Calculations on cubic La6Mg2CO (Fm-3m, no. 225) with DFT-r2SCAN yield a density of states at the Fermi level of 0.88 per eV per atom.
Calculations on C16H13NO5S2Se (P21) with r2SCAN with spin–orbit coupling yield a spin splitting of the valence band of 0.00 meV and a CB spin splitting of 0.00 meV.
Calculations on AgAuSnSe4 (Imma) with r2SCAN+rVV10 yield a density of states at the Fermi level of 0.28 per eV per atom.
With DFT-r2SCAN, we obtain for Ca3Au3Zn (C2/m) an avg. Bader charge (Ca) of 1.41 e, an avg. Bader charge (Au) of -1.40 e and an avg. Bader charge (Zn) of 0.00 e.
With DFT-r2SCAN, we obtain for orthorhombic Sc3CoGa (Fmmm, no. 69) an avg. Bader charge (Sc) of 1.33 e, an avg. Bader charge (Co) of -2.29 e and an avg. Bader charge (Ga) of -1.69 e.
Calculations on cubic TlPd3O4 (Fm-3m, no. 225) with DFT-r2SCAN yield a Tl 6s orbital occupancy per atom of 1.4, an occupied Tl 6s band centre relative to the VBM of -4.69 eV, a Tl 6p orbital occupancy per atom of 0.8, an occupied Tl 6p band centre relative to the VBM of -2.97 eV, a Pd 4d orbital occupancy per atom of 8.5 and an occupied Pd 4d band centre relative to the VBM of -2.26 eV.
With DFT-r2SCAN, we obtain for orthorhombic Sc2TaN3 (Pnma, no. 62) a wavelength of the dip in reflectivity of 430 nm and a reflectivity at the dip wavelength of 8 %.
Calculations on CrV2Se4S2 (P3m1) with r2SCAN+rVV10 yield a N_3d(E_F) of Cr in states/(eV·Cr atom) of 1.12, a N_3d(E_F) of V in states/(eV·V atom) of 0.096, a N_4p(E_F) of Se in states/(eV·Se atom) of 0.023 and a N_3p(E_F) of S in states/(eV·S atom) of 0.37.
Calculations on tetragonal Ca2Pt4Al3Ge (P-4m2, no. 115) with DFT-r2SCAN yield an electric field gradient V_zz at Ca of 1.23 ×10²¹ V/m², an EFG asymmetry parameter η at the Ca site of 0.50, a magnitude of the Ca quadrupole coupling constant of 1.22 MHz, a highest NQR transition frequency for Ca of 0.254 MHz, an electric field gradient V_zz at Ge of -2.16 ×10²¹ V/m² and an EFG asymmetry parameter η at the Ge site of 0.00.
Calculations on orthorhombic LaNi2Al (Pmma, no. 51) with DFT-r2SCAN yield a N_5d(E_F) of La in states/(eV·La atom) of 0.52, a N_4f(E_F) of La in states/(eV·La atom) of 0.062, a N_3d(E_F) of Ni in states/(eV·Ni atom) of 0.33 and a N_3p(E_F) of Al in states/(eV·Al atom) of 0.30.
With DFT-r2SCAN, we obtain for rhombohedral Sc8C3NSe3 (R-3m, no. 166) an optical reflectivity R at 450 nm of 36 %, an optical reflectivity R at 550 nm of 35 %, an optical reflectivity R at 633 nm of 34 % and an optical reflectivity R at 650 nm of 34 %.
With DFT-r2SCAN, we obtain for orthorhombic Sr3Pt2Ga3 (Cmcm, no. 63) a lightness (L*) of 76, a colour parameter a* of 0.00, a b* (CIELAB color) of 4 and a C* (CIELAB color) of 4.